At the r2SCAN+rVV10 level, Ba<sub>3</sub>Te<sub>2</sub>Se (P-3m1) shows a mean Bader basin volume (Ba) of 29.4 Å³, a mean Bader basin volume (Te) of 55.0 Å³ and a mean Bader basin volume (Se) of 45.7 Å³.